Calculated properties

| formula | case | method | remark | absolute difference in E_vac between the top and bottom surfaces [eV] |
|---|---|---|---|---|
| slab model of the tetragonal HfO2 (001) surface (P42/nmc, free-standing, 4 cation layers) | indexed on a 3.6 × 3.6 × 5.2 Å cell, with 2 H2O taken up on each face per 25 Å² cell | r²SCAN+rVV10 | not checked against measurements; the film left that phase as it relaxed, and what it became depends on the search; sensitive to the arrangement of H | 0.00 |
| slab model of the tetragonal Hf0.5Zr0.5O2 (001) surface (P42/nmc, free-standing, 6 cation layers) | indexed on a 3.6 × 3.6 × 5.2 Å cell, Hf and Zr in alternate planes, with 4 H2O taken up on each face per 26 Å² cell | LDA on r²SCAN+rVV10 geometries | not checked against measurements; the film left that phase as it relaxed, and what it became depends on the search; some molecules are loosely bound and turn easily; sensitive to the arrangement of H | 0.00 |
| slab model of the tetragonal ZrO2 (112) surface (P42/nmc, free-standing, 8 cation layers) | indexed on a 3.6 × 3.6 × 5.2 Å cell, with 3 × (O replaced by NH) on each face per 37 Å² cell | r²SCAN on r²SCAN+rVV10 geometries | not checked against measurements; sensitive to the arrangement of H | 0.00 |